LDA on r2SCAN+rVV10 geometries predicts that a freestanding (001)-oriented monoclinic HfO2 (P21/c) thin film with a thickness of 6 cation layers (2×1, bare, 2 Dy for Hf and 1 O vacancy per cell (53 Å²), dopants in the cation layer just beneath the outermost one) (remark: not checked against measurements; includes a lasting rearrangement of the host) has a solution energy (taking up bixbyite Dy2O3 and giving off monoclinic HfO2) of 0.356 eV per Dy and a change on doping in the vacuum-level step (face near the dopants minus far face) of 0.54 eV.